SrSiO3 (space group P212121), (001) surface; G₀W₀@r2SCAN, with the vacuum from r2SCAN; depth of the G0W0 conduction band minimum below the vacuum level at the most stable surface: 0.06 eV; IP (G0W0, most stable surface): 7.93 eV
Zn₂TaN₃(100) (space group #36); G₀W₀@r2SCAN, with the vacuum from r2SCAN; depth of the G0W0 conduction band minimum below the vacuum level at the most stable surface: 3.02 eV; IP (G0W0, most stable surface): 6.66 eV
Y3AlO6 (space group Cmc21), (110) surface; G₀W₀@r2SCAN, with the vacuum from r2SCAN; depth of the G0W0 conduction band minimum below the vacuum level at the most stable surface: 0.05 eV; IP (G0W0, most stable surface): 6.79 eV
pyrochlore-type La₂Zr₂O₇(211); G₀W₀@r2SCAN, with the vacuum from r2SCAN; depth of the G0W0 conduction band minimum below the vacuum level at the most stable surface: 0.71 eV; IP (G0W0, most stable surface): 6.73 eV
defect chalcopyrite ZnGa₂Te₄(102); band alignment in G0W0 (on r2SCAN's bands); depth of the G0W0 conduction band minimum below the vacuum level at the most stable surface: 4.14 eV
MgZrN₂(001) (space group #141); G₀W₀@r2SCAN, with the vacuum from r2SCAN; depth of the G0W0 conduction band minimum below the vacuum level at the most stable surface: 3.38 eV; IP (G0W0, most stable surface): 5.04 eV
clinopyroxene ZnSiO₃(010) (space group #15); G₀W₀@r2SCAN, with the vacuum from r2SCAN; depth of the G0W0 conduction band minimum below the vacuum level at the most stable surface: 2.66 eV; IP (G0W0, most stable surface): 9.28 eV
pyrochlore Sm₂Sn₂O₇(110); G₀W₀@r2SCAN, with the vacuum from r2SCAN (remark: 4f levels left out); depth of the G0W0 conduction band minimum below the vacuum level at the most stable surface: 1.99 eV; IP (G0W0, most stable surface): 7.07 eV
Sr₂GeO₄(001) (space group #14); G₀W₀@r2SCAN, with the vacuum from r2SCAN (remark: about 1.2 eV more on a face of like energy); depth of the G0W0 conduction band minimum below the vacuum level at the most stable surface: -0.27 eV; IP (G0W0, most stable surface): 6.23 eV
Sc2Ti2O7 (space group Fd-3m), (110) surface; band alignment in G0W0 (on r2SCAN's bands) (remark: a learned potential puts a cut that couldn't be used 0.69 J/m² lower; the crystal distorts in a learned potential); depth of the G0W0 conduction band minimum below the vacuum level at the most stable surface: 1.98 eV
Nd₂GeO₅(100) (space group #14); G₀W₀@r2SCAN, with the vacuum from r2SCAN (remark: about 0.6 eV more on a face of like energy; 4f levels left out); depth of the G0W0 conduction band minimum below the vacuum level at the most stable surface: 0.93 eV; IP (G0W0, most stable surface): 7.33 eV
anhydrite III (CaSO₄) (space group #180), (101̄0) surface; G₀W₀@r2SCAN, with the vacuum from r2SCAN; depth of the G0W0 conduction band minimum below the vacuum level at the most stable surface: 0.64 eV; IP (G0W0, most stable surface): 10.03 eV
orthorhombic Ba₂SiO₄(001); G₀W₀@r2SCAN, with the vacuum from r2SCAN; depth of the G0W0 conduction band minimum below the vacuum level at the most stable surface: -1.63 eV; IP (G0W0, most stable surface): 5.85 eV
pyrochlore Dy₂Sn₂O₇(110); G₀W₀@r2SCAN, with the vacuum from r2SCAN (remark: 4f levels left out); depth of the G0W0 conduction band minimum below the vacuum level at the most stable surface: 2.56 eV; IP (G0W0, most stable surface): 7.71 eV
Sc₁₁Nb₃O₂₄(121̄) (space group #1); G₀W₀@r2SCAN, with the vacuum from r2SCAN; depth of the G0W0 conduction band minimum below the vacuum level at the most stable surface: 2.88 eV; IP (G0W0, most stable surface): 8.07 eV
Mg₃MoO₆(112̄0) (space group #146); G₀W₀@r2SCAN, with the vacuum from r2SCAN; depth of the G0W0 conduction band minimum below the vacuum level at the most stable surface: 4.34 eV; IP (G0W0, most stable surface): 8.83 eV